| crystal | space group | system | functional | remark | transition level above valence band (0/-1) [eV] | transition level below conduction band (0/-1) [eV] |
|---|---|---|---|---|---|---|
| CaP4O11 | No. 64 | Li_Ca center | HSE06 | further charges may be stable | 1.16 | 6.25 |